1. reaction Ni(tmeda)Cl* + Al(C2H5)3Cl* → Ni(tmeda)(C2H5)Cl* + Al(C2H5)2Cl* on Al-terminated Ni2Al3(10-11), tmeda: tetramethylethylenediamine: harmonic transition-state theory on RPBE//rev-vdW-DF2 (remark: the path may rise further; only an estimate, as no saddle converged) log10 of the forward rate constant in s⁻¹ (200 °C, per site at unit coverages) -5.7, log10 of the forward rate constant in s⁻¹ (300 °C, per site at unit coverages) -2.7, log10 of the forward rate constant in s⁻¹ (400 °C, per site at unit coverages) -0.6
2. dissociation of adsorbed SiCl4 into adsorbed SiCl3 and Cl on I-covered, Si-terminated tetragonal MoSi2(112) (5.6 I nm⁻²), cell cross-section 1.24 nm^2: optB88-vdW//rev-vdW-DF2 (remark: the same calculation in rev-vdW-DF2 missed its lab check on clean surfaces' barriers; the barrier may be too high, as the path starts above the reactants' lowest state; the surface itself rearranges; the layer rearranges into a higher form than its reference, and a lower one may exist; the search may have missed a lower arrangement of the layer; it binds differently on the clean surface) energy of the transition state less that on the clean surface, both relative to the gas 1.37 eV
3. perovskite BaTiO3:Ca,Hf (2 Ca_Ba + 2 Hf_Ti per 8 f.u.), one quasirandom supercell, relaxed to zero stress, Cm, pseudocubic axes chosen so that a ≤ b ≤ c: LDA (remark: not checked against measurements) lattice constant a 3.941 Å, lattice constant b 3.941 Å, lattice constant c 4.047 Å, volume per formula unit 62.86 Å³, mean bond angle at the anions that join octahedra 170.5 degrees, largest deviation of a cell angle from 90° 0.2 degrees
4. gas-phase ligand exchange WH2Cp2 + SiH3N(CH3)2 → WH(N(CH3)2)Cp2 + SiH4: r2SCAN-D4//ωB97X-D3(BJ) (remark: not checked against measurements) reaction enthalpy at 298 K 68.2 kJ/mol
5. pristine InP(110) surface, reaction Ti(NMe2)4 → Ti(NMe2)3* + NMe2* (dissociative adsorption), periodic surface cell, 1.47 nm²: RPBE//r2SCAN+rVV10 (remark: not checked against measurements) adsorption energy before reaction (negative if bound) 0.91 eV, reaction energy (from the separated reactants to the product) 0.94 eV, reaction energy (from the separated reactants to the product, at the best site found) 1.16 eV
6. adsorbed Ti(CH3)Cl3 splitting into adsorbed TiCl3 and adsorbed CH3 on the Al-terminated (110) facet of Al3Ti, precovered with 7.1 CH3 nm⁻², cell cross-section 1.4 nm^2: harmonic transition-state theory on optB88-vdW//rev-vdW-DF2 (remark: the same calculation in rev-vdW-DF2 missed its lab check on clean surfaces' barriers; an adsorbed state may be short-lived; the layer has a lower arrangement that the search missed; the saddle has no imaginary mode on a rigid slab; the program warned about an electronic state; the search may have missed a lower arrangement of the layer; the layer is metastable; a lower path may have been missed; may be too fast, as any rise to the separated fragments isn't counted) log10 of the forward rate constant in s⁻¹ (200 °C) -2.6, log10 of the forward rate constant in s⁻¹ (300 °C) -0.1, log10 of the forward rate constant in s⁻¹ (400 °C) 1.7
7. monoclinic HfO2 [P21/c], C on O's site next to Ta on Hf's site, charge -2, spin 1/2, on the O site with 4 Hf at a mean 2.20 Å, about C1 symmetry, nucleus: O with 3 Hf at 2.13 to 2.24 Å and 1 Ta at 2.20 Å, 2.2 Å from the atom with the most spin: r2SCAN on HSE06 geometries quadrupole coupling eQVzz/h of ¹⁷O -1.13 MHz, net spin on the atom (in its Voronoi cell) 0.046 electrons
8. amorphous 3:2:1 indium-gallium-zinc oxide, O atom (neighbours Ga at 1.92 Å (which has 3 O), In at 2.13 Å (6 O), In at 2.16 Å (5 O); 3.0 Å from the defect) at an O vacancy (charge 0; the missing O was bonded to 3 In and 1 Ga; nearest metals Ga at 1.4 Å, In at 1.8 Å, In at 2.3 Å, In at 2.9 Å and Ga at 3.7 Å), 1 eV line broadening, absolute energy scale set by the measured peak of ZnO: LAK with a full core hole on r2SCAN geometries (remark: such values missed their lab check; a learned potential made the glass; the structure isn't a minimum in HSE06) onset of the O K-edge absorption (where the cross-section reaches 0.25 Mb) 531.52 eV, centroid of the O K-edge absorption (over 528 to 548 eV) 538.41 eV, peak energy of the O K-edge absorption (1st of 3 peaks) 533.3 eV, peak energy of the O K-edge absorption (2nd of 3 peaks) 536.2 eV, peak energy of the O K-edge absorption (3rd of 3 peaks) 538.5 eV